DFT results

BCl on the (111) surface of rhodium by rev-vdW-DF2 → net Bader charge on the adsorbate 0.16 e, work function change on adsorption (one adsorbate per 1.01 nm²) 0.10 eV, highest harmonic wavenumber of the adsorbate 886 cm-1
uncovered (110) face of molybdenum, S atom (in C4H4S; bonded to C, and to 2 Mo of the surface) of reacted thiophene (rearranged), coverage 0.89 per nm² by RPBE ΔSCF on r2SCAN+rVV10 geometries (remark: its lab check passed, but had no case like this; other products may be lower) → core-level S 2p3/2 binding energy (from the Fermi level, calibrated to one measured line) 162.41 eV
a-Ta2O5 with an OH site density of 4.7 sites/nm², reaction Ru(tmm)(CO)3 → Ru(tmm)(CO)2* + CO (Ru(tmm)(CO)3 = tricarbonyl(trimethylenemethane)ruthenium) at a full inhibitor layer of aniline (bound by aniline + OH* → C6H6N* + H2O; 3.9 per nm²), 1.27 nm² cell by ωB97M-V//r2SCAN+rVV10 (remark: not checked against measurements; from a constrained structure, not a true saddle; one patch of a glass that a learned potential made; the slab has a lower form) → transition-state energy (relative to the separated reactants) 3.34 eV, activation barrier (from the adsorbed state) 3.97 eV, shift of the transition-state energy by the inhibitor (inhibited less uninhibited surface, each at its best site) 2.70 eV
tetragonal-phase MoSi2(110) / TiN(111) (Ti-terminated) coincidence interface containing interstitial N, one solute atom per 0.71 nm², matched at 4:9 surface cells, rotated by 0.1°, TiN strained by 0.9% and 0.6% by DFT (r2SCAN) (remark: not checked against measurements; an idealized interface, with no sites tried inside the TiN; the conductor would break within itself first) → free-surface segregation energy from an interstitial site in bulk MoSi2 (negative if bound) (solute on the TiN fracture surface) -5.81 eV